Calculated properties

Formula  Theory  Remark  E$_{seg}$ relative to the same defect in bulk NiSi (negative = bound) [eV]
diffusion of the pair of substitutional Mo and a vacancy on Si sites along the (110) twin boundary in MnP-type NiSi  PBEsol  not checked against measurements  -1.84